{"compound": "CaAg₂CdCl₆", "space_group": "R3̄", "method": "HSE06", "calculated minimum direct energy gap [eV]": 4.14}
{"compound": "KLaZn₂O₄", "space_group": "P3̄m1", "method": "r²SCAN", "average volume per atom [Å^3/atom]": 15.2}
{"compound": "ordered SnTe₀.₅S₀.₅", "space_group": "Pmc2₁", "method": "PBE", "formation energy from the elements [eV per atom]": -0.33}
{"compound": "MgTiO(PO₄)F", "space_group": "P2₁2₁2₁", "method": "r²SCAN", "ρ_calc [g/cm3]": 3.50, "energy relative to competing phases [meV atom⁻¹]": 71, "atomization energy per atom [eV per atom]": 5.77}